1. non-crystalline In–Ga–Zn oxide with [In]:[Ga]:[Zn] = 2:3:1, O atom (bonded to 1 In and 2 Ga; to 2 In and 1 Ga without the defect; 3.00 Å from the defect) at an O vacancy holding two H (charge 0; as two H on metals; the missing O was bonded to 1 In, 2 Ga and 1 Zn; nearest metals Ga at 2.0 Å, Ga at 2.2 Å, In at 2.3 Å, Zn at 2.8 Å and Ga at 3.4 Å): DFT (r2SCAN) (remark: such values missed their lab check; a learned potential made the glass) quadrupole coupling C_Q of ¹⁷O -3.60 MHz, field-gradient asymmetry η 0.58